{"formula": "NaInOSe", "sg": "Pmc21", "xc": "DFT-r2SCAN", "mean Bader charge (Na) [e]": 0.87, "mean Bader charge (In) [e]": 1.49, "mean Bader charge (O) [e]": -1.33, "mean Bader charge (Se) [e]": -1.03}
{"formula": "Rb2MgPaSe4", "sg": "P2/m", "xc": "r2SCAN+rVV10", "mean Bader charge (Rb) [e]": 0.78, "mean Bader charge (Mg) [e]": 1.69, "mean Bader charge (Pa) [e]": 2.12, "mean Bader charge (Se) [e]": -1.34}
{"formula": "Ba3Ag4Zn4", "sg": "Immm", "xc": "DFT-r2SCAN", "mean Bader charge (Ba) [e]": 1.24, "mean Bader charge (Ag) [e]": -0.66, "mean Bader charge (Zn) [e]": -0.26}
{"formula": "NbFe3", "sg": "P63/mmc", "xc": "DFT-r2SCAN", "mean Bader charge (Nb) [e]": 1.00, "mean Bader charge (Fe) [e]": -0.33}
{"formula": "SrAuF4", "sg": "I4/mcm", "xc": "DFT-r2SCAN", "mean Bader charge (Sr) [e]": 1.74, "mean Bader charge (Au) [e]": 1.18, "mean Bader charge (F) [e]": -0.73}
{"formula": "Sc3Zr3MnAs2", "sg": "P-62m", "xc": "DFT-r2SCAN", "mean Bader charge (Sc) [e]": 1.26, "mean Bader charge (Zr) [e]": 0.79, "mean Bader charge (Mn) [e]": -2.15, "mean Bader charge (As) [e]": -2.01}
{"formula": "BaTe", "sg": "Pm-3m", "xc": "r2SCAN+rVV10", "mean Bader charge (Ba) [e]": 1.38, "mean Bader charge (Te) [e]": -1.38}
{"formula": "FrHg3F9", "sg": "P6/mmm", "xc": "DFT-r2SCAN", "mean Bader charge (Fr) [e]": 0.96, "mean Bader charge (Hg) [e]": 1.56, "mean Bader charge (F) [e]": -0.63}